Compound, Symmetry, System, Theory, Remark, Static dielectric constant κ
CsAgMgTe2, #119, at the lattice parameters of CsAgCdTe2, r2SCAN meta-GGA, -, 10
Cs2AuAs, #63, ε_biax = +0.75% in the (001) plane, r2SCAN meta-GGA, doubtful, 13